1T-HfTe2 [P-3m1] by optB88-vdW → volume 31.8 Å³/atom